Calculated properties

| compound | case | functional | remark | result |
|---|---|---|---|---|
| In-Ga-Zn oxide (amorphous, 1:1:4 metal atomic ratio) | O atom (bonded to 1 Ga and 2 Zn; 3.98 Å from the defect) at an O vacancy holding one H (charge -1; as H on metal; the missing O was bonded to 1 In and 3 Zn; nearest metals Zn at 1.6 Å, Zn at 1.8 Å, In at 2.0 Å, Zn at 2.1 Å and Zn at 3.5 Å) | r2SCAN | such values missed their lab check; a learned potential made the glass; it may ionize in a larger cell; metals trap two of the electrons, and in HSE06 such forms are almost never as stable as charge +1 | quadrupole coupling C_Q of ¹⁷O 5.36 MHz; field-gradient asymmetry η 0.31 |
| amorphous InGaZnO4 of low density (5.53 g/cm³) | O atom (bonded to 1 In, 1 Ga and 2 Zn at 1.86 to 2.34 Å), defect-free, quenched sample 7 | r2SCAN with semicore states | such values missed their lab check; a learned potential made the glass | quadrupole coupling C_Q of ¹⁷O 1.15 MHz |
| amorphous In-Zn-O with In:Zn = 1:3 | O atom (bonded to 4 Zn; 2.91 Å from the defect) at interstitial H (charge +1; as a hydroxyl; nearest metals Zn at 2.3 Å, Zn at 2.3 Å, Zn at 2.5 Å, Zn at 2.5 Å and In at 2.6 Å) | r2SCAN | such values missed their lab check; a learned potential made the glass | quadrupole coupling C_Q of ¹⁷O 5.45 MHz; field-gradient asymmetry η 0.13 |
| amorphous Ga-Zn-O with Ga:Zn = 1:5 | O atom (bonded to 1 Ga and 3 Zn; 2.88 Å from the defect) at interstitial H (charge -1; as H on metal; nearest metals Zn at 1.6 Å, Zn at 1.8 Å, Zn at 2.6 Å, Ga at 2.9 Å and Zn at 3.2 Å) | HSE06 on r2SCAN geometries | such values missed their lab check; a learned potential made the glass; usually not the lowest form at this charge | quadrupole coupling C_Q of ¹⁷O -2.59 MHz |
| In-Ga-Zn oxide (amorphous, 1:2:1 metal atomic ratio) | O atom (bonded to 2 In and 1 Ga; 3.58 Å from the defect) at an O vacancy holding one H (charge -1; as H on metal; the missing O was bonded to 1 In and 2 Ga; nearest metals In at 1.6 Å, Ga at 1.7 Å, Ga at 2.0 Å, Zn at 3.4 Å and In at 3.8 Å) | r2SCAN | such values missed their lab check; a learned potential made the glass; metals trap two of the electrons, and in HSE06 such forms are almost never as stable as charge +1 | quadrupole coupling C_Q of ¹⁷O 5.00 MHz; field-gradient asymmetry η 0.46 |
| In-Ga-Zn oxide (amorphous, 5:1:3 metal atomic ratio) | O atom (bonded to 3 In and 1 Zn; 3.26 Å from the defect) at an O vacancy (charge +2; the missing O was bonded to 1 In, 1 Ga and 2 Zn; nearest metals Zn at 2.0 Å, Zn at 2.3 Å, In at 2.6 Å, Ga at 2.9 Å and Ga at 3.2 Å) | HSE06 on r2SCAN geometries | such values missed their lab check; a learned potential made the glass; includes a lasting rearrangement of the glass | quadrupole coupling C_Q of ¹⁷O 2.42 MHz |
| In-Ga-Zn oxide (amorphous, 1:1:2 metal atomic ratio) | O atom (bonded to 1 In and 2 Zn; 2.71 Å from the defect) at an O vacancy holding two H (charge +2; as one H on metal and a hydroxyl; the missing O was bonded to 2 In and 2 Zn; nearest metals Zn at 1.8 Å, In at 2.1 Å, In at 2.4 Å, Zn at 3.0 Å and Ga at 3.4 Å) | HSE06 on r2SCAN geometries | such values missed their lab check; a learned potential made the glass | quadrupole coupling C_Q of ¹⁷O 4.86 MHz |
| amorphous In-Ga-Zn oxide (In:Ga:Zn = 2:1:1) | O atom (neighbours Zn at 1.87 Å (which has 4 O), Ga at 1.95 Å (5 O), Zn at 2.07 Å (4 O), In at 2.28 Å (5 O); 2.17 Å from the defect) at an O vacancy (charge +2; the missing O was bonded to 1 In, 1 Ga and 2 Zn; nearest metals Zn at 1.9 Å, Ga at 2.0 Å, In at 2.0 Å, Zn at 2.7 Å and Zn at 3.7 Å) | HSE06 on r2SCAN geometries | such values missed their lab check; a learned potential made the glass; includes a lasting rearrangement of the glass | quadrupole coupling C_Q of ¹⁷O -2.39 MHz; field-gradient asymmetry η 0.33 |
| In-Ga-Zn oxide (amorphous, 1:3:2 metal atomic ratio) | O atom (bonded to 3 Ga and 1 Zn; 3.53 Å from the defect) at interstitial H (charge -1; as a hydroxyl; nearest metals Zn at 2.6 Å, Ga at 2.6 Å, Ga at 2.7 Å, In at 3.3 Å and In at 3.3 Å) | r2SCAN | such values missed their lab check; a learned potential made the glass; metals trap two of the electrons, and in HSE06 such forms are almost never as stable as charge +1 | quadrupole coupling C_Q of ¹⁷O -2.02 MHz; field-gradient asymmetry η 0.72 |
| In-Ga-Zn oxide (amorphous, 4:2:3 metal atomic ratio) | O atom (bonded to 2 In and 2 Zn at 1.92 to 2.27 Å), no defects, quench #4 | HSE06 on r2SCAN geometries | such values missed their lab check; a learned potential made the glass; the sign means little, as η is near 1 | quadrupole coupling C_Q of ¹⁷O -2.70 MHz |
| amorphous Ga-Zn-O with Ga:Zn = 2:1 | O atom (bonded to 1 Ga and 2 Zn; 3.39 Å from the defect) at an O vacancy holding two H (charge 0; as two H on metals; the missing O was bonded to 3 Ga; nearest metals Ga at 1.6 Å, Ga at 2.2 Å, Ga at 3.1 Å, Zn at 3.2 Å and Ga at 3.3 Å) | HSE06 on r2SCAN geometries | such values missed their lab check; a learned potential made the glass | quadrupole coupling C_Q of ¹⁷O 2.98 MHz |
| amorphous In-Ga-Zn oxide (In:Ga:Zn = 4:1:1) | O atom (bonded to 2 In and 1 Ga; 3.94 Å from the defect) at interstitial H (charge +1; as a hydroxyl; nearest metals In at 2.4 Å, In at 2.6 Å, In at 2.7 Å, Zn at 2.7 Å and In at 3.1 Å) | HSE06 on r2SCAN geometries | such values missed their lab check; a learned potential made the glass | quadrupole coupling C_Q of ¹⁷O 5.55 MHz |
| amorphous In-Ga-O with In:Ga = 2:1 | O atom (bonded to 4 In; 3.52 Å from the defect) at interstitial H (charge -1; as a hydroxyl; nearest metals In at 2.5 Å, Ga at 2.5 Å, In at 2.6 Å, In at 2.6 Å and In at 2.9 Å) | HSE06 on r2SCAN geometries | such values missed their lab check; a learned potential made the glass; it may ionize in a larger cell; metals trap two of the electrons, and in HSE06 such forms are almost never as stable as charge +1; includes a lasting rearrangement of the glass | quadrupole coupling C_Q of ¹⁷O 3.16 MHz |
| In-Ga-Zn oxide (amorphous, 2:1:2 metal atomic ratio) | O atom (bonded to 4 In at 2.15 to 2.35 Å), no defects, quench #3 | LAK on r2SCAN geometries | such values missed their lab check; a learned potential made the glass | quadrupole coupling C_Q of ¹⁷O -2.96 MHz |
| In-Ga-Zn oxide (amorphous, 2:2:1 metal atomic ratio) | O atom (neighbours Zn at 1.91 Å (which has 4 O), Ga at 1.95 Å (6 O), Ga at 1.97 Å (4 O); 2.42 Å from the defect) at interstitial H (charge -1; as H on metal; nearest metals In at 1.8 Å, Ga at 1.9 Å, Zn at 3.3 Å, In at 3.4 Å and In at 3.4 Å) | HSE06 on r2SCAN geometries | such values missed their lab check; a learned potential made the glass; usually not the lowest form at this charge; includes a lasting rearrangement of the glass | quadrupole coupling C_Q of ¹⁷O 5.24 MHz; field-gradient asymmetry η 0.68 |
| amorphous In-Ga-O with In:Ga = 1:1 | O atom (bonded to 2 In and 2 Ga; 3.49 Å from the defect) at interstitial H (charge -1; as a hydroxyl; nearest metals Ga at 2.5 Å, Ga at 2.5 Å, Ga at 2.5 Å, In at 2.5 Å and Ga at 3.1 Å) | r2SCAN | such values missed their lab check; a learned potential made the glass; metals trap two of the electrons, and in HSE06 such forms are almost never as stable as charge +1; includes a lasting rearrangement of the glass | quadrupole coupling C_Q of ¹⁷O -2.46 MHz; field-gradient asymmetry η 0.64 |
| In-Ga-Zn oxide (amorphous, 2:3:1 metal atomic ratio) | O atom (bonded to 1 In and 2 Ga; 2.98 Å from the defect) at an O vacancy holding one H (charge -1; as H on metal; the missing O was bonded to 1 In and 2 Ga; nearest metals Ga at 1.6 Å, Ga at 2.2 Å, In at 2.5 Å, Ga at 2.7 Å and Ga at 3.5 Å) | LAK on r2SCAN geometries | such values missed their lab check; a learned potential made the glass; it may ionize in a larger cell; metals trap two of the electrons, and in HSE06 such forms are almost never as stable as charge +1 | quadrupole coupling C_Q of ¹⁷O 4.65 MHz |
| amorphous Ga₂O₃ (a-Ga₂O₃) | O atom (bonded to 3 Ga; 2.56 Å from the defect) at an O vacancy holding two H (charge +2; as one H on metal and a hydroxyl; the missing O was bonded to 3 Ga; nearest metals Ga at 1.8 Å, Ga at 1.9 Å, Ga at 2.2 Å, Ga at 2.8 Å and Ga at 2.9 Å) | r2SCAN | such values missed their lab check; a learned potential made the glass | quadrupole coupling C_Q of ¹⁷O 4.64 MHz; field-gradient asymmetry η 0.39 |
| In-Ga-Zn oxide (amorphous, 3:1:2 metal atomic ratio) | O atom (bonded to 3 In and 1 Zn; 3.88 Å from the defect) at an O vacancy holding two H (charge +2; as one H on metal and a hydroxyl; the missing O was bonded to 2 In and 1 Ga; nearest metals Ga at 1.8 Å, In at 2.2 Å, In at 2.4 Å, Ga at 3.4 Å and Zn at 3.5 Å) | LAK on r2SCAN geometries | such values missed their lab check; a learned potential made the glass | quadrupole coupling C_Q of ¹⁷O -2.23 MHz |
| amorphous Ga-Zn-O with Ga:Zn = 5:1 | O atom (bonded to 3 Ga; 2.82 Å from the defect) at an O vacancy holding one H (charge -1; as H on metal; the missing O was bonded to 2 Ga and 2 Zn; nearest metals Ga at 1.4 Å, Ga at 1.7 Å, Ga at 2.1 Å, Ga at 3.0 Å and Ga at 3.6 Å) | LAK on r2SCAN geometries | such values missed their lab check; a learned potential made the glass; metals trap two of the electrons, and in HSE06 such forms are almost never as stable as charge +1 | quadrupole coupling C_Q of ¹⁷O 6.04 MHz |
| amorphous Ga-Zn-O with Ga:Zn = 1:1 | O atom (of a hydroxyl; neighbours Zn at 1.95 Å (which has 4 O), Zn at 1.95 Å (4 O), Zn at 2.35 Å (4 O); H at 0.970 Å; 0.97 Å from the defect) at interstitial H (charge +1; as a hydroxyl; nearest metals Zn at 2.3 Å, Zn at 2.4 Å, Zn at 2.5 Å, Zn at 2.8 Å and Zn at 3.2 Å) | r2SCAN | such values missed their lab check; a learned potential made the glass | quadrupole coupling C_Q of ¹⁷O -6.47 MHz; field-gradient asymmetry η 0.61 |
| In-Ga-Zn oxide (amorphous, 3:1:1 metal atomic ratio) | O atom (bonded to 3 In and 1 Ga; 2.89 Å from the defect) at an O vacancy (charge 0; the missing O was bonded to 3 In; nearest metals In at 1.9 Å, In at 1.9 Å, In at 2.0 Å, Ga at 3.5 Å and In at 3.8 Å) | HSE06 on r2SCAN geometries | such values missed their lab check; a learned potential made the glass | quadrupole coupling C_Q of ¹⁷O 2.53 MHz |
| In-Ga-Zn oxide (amorphous, 1:4:1 metal atomic ratio) | O atom (bonded to 1 In and 2 Ga; 2.69 Å from the defect) at an O vacancy holding one H (charge +1; as H on metal; the missing O was bonded to 1 In and 2 Ga; nearest metals Ga at 1.7 Å, Ga at 1.9 Å, In at 2.2 Å, Ga at 3.4 Å and In at 3.4 Å) | r2SCAN | such values missed their lab check; a learned potential made the glass | quadrupole coupling C_Q of ¹⁷O 4.82 MHz; field-gradient asymmetry η 0.58 |
| amorphous In-Ga-Zn oxide (In:Ga:Zn = 1:3:6) | O atom (bonded to 1 In, 1 Ga and 1 Zn; 3.80 Å from the defect) at an O vacancy (charge 0; the missing O was bonded to 2 In, 1 Ga and 1 Zn; nearest metals Zn at 1.8 Å, In at 1.8 Å, Ga at 2.3 Å, In at 2.6 Å and Zn at 3.3 Å) | LAK on r2SCAN geometries | such values missed their lab check; a learned potential made the glass; it may ionize in a larger cell | quadrupole coupling C_Q of ¹⁷O 5.67 MHz |
| In-Ga-Zn oxide (amorphous, 10:1:1 metal atomic ratio) | O atom (bonded to 3 In and 1 Ga at 1.95 to 2.22 Å), no defects, quench #3 | HSE06 on r2SCAN geometries | such values missed their lab check; a learned potential made the glass | quadrupole coupling C_Q of ¹⁷O -3.08 MHz |
| amorphous In-Zn-O with In:Zn = 1:1 | O atom (bonded to 4 Zn at 1.89 to 1.98 Å), no defects, quench #1 | r2SCAN | such values missed their lab check; a learned potential made the glass | quadrupole coupling C_Q of ¹⁷O 2.06 MHz; field-gradient asymmetry η 0.51 |
| amorphous In-Ga-O with In:Ga = 3:1 | O atom (bonded to 3 In; 3.70 Å from the defect) at interstitial H (charge -1; as H on metal; nearest metals In at 1.8 Å, In at 2.0 Å, Ga at 2.4 Å, In at 2.9 Å and In at 3.5 Å) | r2SCAN | such values missed their lab check; a learned potential made the glass; usually not the lowest form at this charge; includes a lasting rearrangement of the glass | quadrupole coupling C_Q of ¹⁷O 6.07 MHz; field-gradient asymmetry η 0.08 |
| amorphous In-Ga-Zn oxide (In:Ga:Zn = 2:1:3) | O atom (bonded to 2 In and 1 Ga; 2.31 Å from the defect) at an O vacancy (charge +2; the missing O was bonded to 2 In, 1 Ga and 1 Zn; nearest metals In at 2.2 Å, Ga at 2.3 Å, In at 2.3 Å, Zn at 2.9 Å and Zn at 3.4 Å) | HSE06 on r2SCAN geometries | such values missed their lab check; a learned potential made the glass; includes a lasting rearrangement of the glass | quadrupole coupling C_Q of ¹⁷O 4.63 MHz |
| amorphous In-Zn oxide (In:Zn = 1:2) | O atom (bonded to 2 In and 2 Zn at 1.95 to 2.23 Å), defect-free, quenched sample 2 | r2SCAN | such values missed their lab check; a learned potential made the glass | quadrupole coupling C_Q of ¹⁷O 2.70 MHz; field-gradient asymmetry η 0.68 |